Computed values

| formula | space group | case | method | density of states within about 0.2 eV of the Fermi level [states/eV per atom] |
|---|---|---|---|---|
| CdGeP2 | P-4m2 | on the lattice of ZnGeP2 | DFT (PBEsol) | 0.035 |
| PdAlTe4 | C2/m | - | OFR2 | 0.480 |
| OsInOCl4 | C2/m | - | SCAN+rVV10 | 0.306 |
| Sn₃Se₄Te₂ | No. 156 | under 1 GPa | MS-PBEl | 0.193 |